First-principles data

Calculations on SrMgZnGa₂ in I4̄m2, No. 119 with HSE06 hybrid DFT yield a calculated energy band gap of 0.00 eV.
Calculations on LiAl₃Cu₁₂ in Im3̄m, No. 229 with vdW-DF3-opt1 yield a calculated energy band gap of 0.00 eV.
With optPBE-vdW, we obtain for SrLa₅In₄ in P4/mmm, No. 123 a calculated energy band gap of 0.00 eV.
Calculations on Ti₃Fe₂Pd (110) in P4/mmm, No. 123 (t_film = 4.1 Å) with HSE06 hybrid DFT yield a calculated energy band gap of 0.00 eV.